First-principles data

K2CdPuS4 in P2/m was studied in r2SCAN+rVV10 shifted to the HSE06 gap, where its refractive index na at 589 nm equals 2.12, its refractive index nb at 589 nm equals 2.31 and its refractive index along c* at a wavelength of 589 nm equals 2.27.